- GeSiCSn (space group P3m1), (11-20) surface, 7.5 Å film: PW91 E_vac − E_CBM 4.43 eV
- ZnMgSe2 (11-20) (space group R3m), 6.1 Å thin film: r2SCAN E_vac − E_CBM 3.20 eV